Calculated properties

Compound & Case & Method & Bader charge of one Ga atom 3.3 Å from the defect center (lower value of the 2 types at that distance) [e] & 2-atom average QTAIM charge for the higher-valued of 2 kinds of Ga site 3.3 Å from the defect centre [e] & Average Bader charge of 2 Ga atoms 3.4 Å from the defect center [e] \\
\hline
monoclinic Ga$_2$O$_3$ & potassium dopant on a gallium site, charge state -2, at the Ga site coordinated by 6 O at 1.94–2.07 Å & r2SCAN & 1.90 & 2.00 & 1.91 \\